Simulation summary

crystal	space group	system	functional	result
Sb2Se2Te	-	I_Te defect in a sheet, at an equibiaxial in-plane strain of +1.5%, 1 of every 7 replaced	HSEsol	computed max. energy gap near EF 0.746 eV; computed HOMO-LUMO energy gap ΔEHL 0.000 eV; net spin magnetic moment per cell 1 Bohr magnetons; largest single-site spin moment (m_max) 0.028 Bohr magnetons
MoAlB MAB phase	Cmcm	W substituting for Mo, 25% W	DFT-PBE	mean density of states in a window of roughly ±0.4 eV centred on EF 0.221 states/eV per atom
monoclinic indium niobate (001) surface	-	film thickness 5.2 Å	MACE-MPA-0 (machine-learned potential)	specific surface energy 0.96 J/m²
lithia (Li2O)	No. 225	-	MS2	computed direct band gap 5.789 eV